Within r²SCAN on HSE06 geometries, C on O's site next to F on O's site in monoclinic HfO2 [P21/c] (charge +2, spin 1/2, on the O site with 3 Hf at a mean 2.08 Å and the O site with 3 Hf at a mean 2.08 Å, about C1 symmetry, nucleus: O with 4 Hf at 2.12 to 2.25 Å, 3.19 Å from the atom with the most spin) (remark: in a test radical the isotropic part was over 25% off the all-electron value) is found to have a ¹⁷O A_iso of -7.60 MHz and an electron–nuclear dipolar coupling constant T for ¹⁷O (A∥ = A_iso + 2T) of -2.41 MHz.

A defect pair of a Mg-on-Si substitution and the H interstitial in α-quartz SiO2 [P3_221, no. 154] (charge 0, spin 1/2, about C1 symmetry, nucleus: O with 2 Si at 1.61 to 1.62 Å, 5.06 Å from the atom with the most spin) was studied in PBEsol on HSE06 geometries, where its ¹⁷O A_iso equals -4.76 MHz, its electron–nuclear dipolar coupling constant T for ¹⁷O (A∥ = A_iso + 2T) equals -8.76 MHz, its nuclear quadrupole coupling constant of ¹⁷O equals -4.74 MHz and its site spin magnetisation (Voronoi-cell integration) equals 0.052 electrons.

Within r²SCAN on HSE06 geometries, Si on Hf's site in HfSiO4 [I41/amd] (charge +1, spin 1/2, about C1 symmetry, nucleus: O with 2 Si at 1.69 to 1.79 Å and 1 Hf at 2.52 Å, 2.64 Å from the atom with the most spin) (remark: a lower, rearranged state exists; in a test radical the isotropic part was over 25% off the all-electron value) is found to have a ¹⁷O A_iso of -8.31 MHz and an electron–nuclear dipolar coupling constant T for ¹⁷O (A∥ = A_iso + 2T) of -4.94 MHz.

Within r²SCAN on HSE06 geometries, a Fe-on-Ti substitution in anatase TiO2 (charge +1, spin 3/2, about D2d symmetry, nucleus: O with 3 Ti at 1.93 to 1.98 Å, 3.87 Å from the atom with the most spin, mean of 8 alike) (remark: a lower, rearranged state exists; in a test radical the isotropic part was over 25% off the all-electron value) is found to have a ¹⁷O A_iso of -0.37 MHz and an electron–nuclear dipolar coupling constant T for ¹⁷O (A∥ = A_iso + 2T) of -0.35 MHz.